Computed values

InTe2 in Pmma / r2SCAN+rVV10 / magnetization M: 0.00 μ_B/atom
CaMn4C3 in P4/mmm / DFT-r2SCAN (remark: the magnetic order is undecided) / magnetization M: 1.01 μ_B/atom